Computed values

r2SCAN run on BaPd (Cmcm, No. 63) finished: direction-averaged coefficient of linear thermal expansion (CLTE) at 300 K = 17.0 10⁻⁶/K, coefficient of thermal expansion at 300 K in the full quasiharmonic approximation = 18.8 10⁻⁶/K, electronic contribution to the CTE = 0.1 10⁻⁶/K, Grüneisen parameter γ at 300 K = 1.24, thermal pressure coefficient γV at 300 K = 1.7 MPa/K, relative volume increase due to zero-point motion = 0.27 % of volume